crystal & space group & system & method & hole mass (harmonic mean over directions) [m_e] \\
\hline
ordered Si$_{0.75}$Ge$_{0.25}$O$_{2}$ & Pmmm & +1.5% strain applied along the [100] axis & GLLB-SC & 1.566 \\